First-principles data

Crystal; Space group; System; Theory; Result
monoclinic Ga7InSe4S4; Cm; ε_[010] = +1%, uniaxial; PBE+D3(BJ); "elastic strain energy 0.512 meV/atom; uniaxial tensile stress (negative in compression) 0.845 GPa"
Ga2PAs; P3m1; +1.5% biaxial strain in the (0001) plane; PET-MAD-S 1.6 (machine-learned potential); "elastic strain energy 4.776 meV/atom; mean in-plane stress (negative in compression) 2.327 GPa"
tetragonal Ti3SrBa2O9; P4/mmm; ε_[100] = -3%, uniaxial; rigid-ion Morse (force field); "elastic strain energy 5.499 meV/atom; uniaxial tensile stress (negative in compression) -4.820 GPa"
monoclinic CrMoSi2; P2_1; biaxial ε∥ = -2.4%, (001) plane; MACE-MPA-0 (machine-learned potential); "elastic strain energy 18.29 meV/atom; mean in-plane stress (negative in compression) -8.971 GPa"
monoclinic Sc6YN7; C2/m; biaxial ε∥ = -2%, (010) plane; TPSS; "elastic strain energy 15.32 meV/atom; mean in-plane stress (negative in compression) -9.741 GPa"
orthorhombic In2Ir; Fddd; biaxial ε∥ = +0.8%, (010) plane; SevenNet-0 (machine-learned potential); "elastic strain energy 0.433 meV/atom; mean in-plane stress (negative in compression) 0.424 GPa"
AuSn8Sb; C222; -0.75% biaxial strain in the (001) plane; PET-OMAD-S (machine-learned potential); "elastic strain energy 0.518 meV/atom; mean in-plane stress (negative in compression) -0.419 GPa"
trigonal Mo3TaS5Se3; P3m1; biaxial ε∥ = +1%, (0001) plane; PET-OMat-S+D3(BJ) (machine-learned potential); "elastic strain energy 2.812 meV/atom; mean in-plane stress (negative in compression) 2.394 GPa"
orthorhombic Sn8AuNi; C222; ε_[001] = +1.5%, uniaxial; PET-OMAD-S (machine-learned potential); "elastic strain energy 1.263 meV/atom; uniaxial tensile stress (negative in compression) 1.120 GPa"
monoclinic Sn3TiS4Se4; C2/m; ε_[001] = +2.4%, uniaxial; PET-OMat-S (machine-learned potential); "elastic strain energy 2.655 meV/atom; uniaxial tensile stress (negative in compression) 1.398 GPa"
Co2NiSi6; P-3m1; -1% biaxial strain in the (0001) plane; GFN1-xTB (tight binding); "elastic strain energy 2.130 meV/atom; mean in-plane stress (negative in compression) -2.486 GPa"
trigonal tellurium; P3_221; ε_[0001] = +3.6%, uniaxial; PBE+rVV10L; "elastic strain energy 6.697 meV/atom; uniaxial tensile stress (negative in compression) 1.871 GPa"